First-principles data

[r2SCANh] CdTeMoO6 (No. 18), on the lattice of CoTeMoO6: calculated min. direct gap = 3.986 eV [experiment: unstrained CdTeMoO6 (tetragonal, P-421m): band gap = 3.59 eV]
[HSE06+D3] In2Si4O11 (P-1): calculated min. direct gap = 4.147 eV
[hybrid DFT (HSE06)] Al2Zn3S5Se (No. 146), +3% biaxial strain in the (0001) plane: calculated min. direct gap = 3.166 eV, optical transition energy (median) = 7.580 eV, E_strained − E_unstrained = 10.85 meV per atom, avg. in-plane stress (+ = tension) = 2.751 GPa
[BEEF-vdW] NbTaCd4O9 (No. 158): calculated min. direct gap = 2.486 eV